Simulation summary

Within r2SCAN+rVV10, the etch step *GaCl2 + HCl(g) → *GaCl2-Cl + H (on 1 As), where Cl is shared with Ga (HCl splitting its H-Cl bond; once the site has reacted with 2 HCl) on clean GaAs(110) (1.35 nm² surface cell) (remark: charges from the smooth valence density) is found to have a total Bader charge of the atoms that came from the gas (with the products adsorbed) of -0.78 e. The etch step *YF2 + HCl(g) → *YF2-Cl + H (on 1 O) (HCl splitting its H-Cl bond) on fluorinated bixbyite Y2O3(111), with 9.3 F per nm² (Y site with starting neighbours O 2.20, O 2.22, O 2.28, O 2.33, F 2.29, F 2.38 Å, cell area 1.94 nm²) was studied in r2SCAN+rVV10 (remark: the surface has many forms, and lower ones may exist; charges from the smooth valence density), where its total Bader charge of the atoms that came from the gas (with the products adsorbed) equals -0.09 e.